Simulation summary

CaRuNi3O8 (space group R-3m) / SevenNet-0 (machine-learned potential) / lowest q = 0 optical phonon frequency ν_opt (minus sign if imaginary): -164.4 cm^-1
Pb2PdO3 (space group Immm) / PBEsol / lowest q = 0 optical phonon frequency ν_opt (minus sign if imaginary): -173.8 cm^-1
Ni-Ga compound Ni8Ga (space group I4/mmm) / PET-OMat-S (machine-learned potential) / lowest q = 0 optical phonon frequency ν_opt (minus sign if imaginary): 161.4 cm^-1
ordered Mg0.2Zn0.8S0.6Se0.4 (space group I-4m2) / PBEsol / lowest q = 0 optical phonon frequency ν_opt (minus sign if imaginary): 52.04 cm^-1
iron nickel boride Fe2NiB2 (space group P4/mbm) / SevenNet-0 (machine-learned potential) / lowest q = 0 optical phonon frequency ν_opt (minus sign if imaginary): 140.5 cm^-1
Au-Zn-Sn compound AuZn2Sn (space group P4/mmm) / LDA / lowest q = 0 optical phonon frequency ν_opt (minus sign if imaginary): 16.06 cm^-1
RbTlLi2Cd2Te4 (space group C222) / PBEsol / lowest q = 0 optical phonon frequency ν_opt (minus sign if imaginary): 12.24 cm^-1 / average ε∞: 8.361 / long-wavelength index of refraction (isotropic average): 2.892
C8Si5Zr3 (space group P3m1) / MACE-MPA-0 (machine-learned potential) / lowest q = 0 optical phonon frequency ν_opt (minus sign if imaginary): -65.05 cm^-1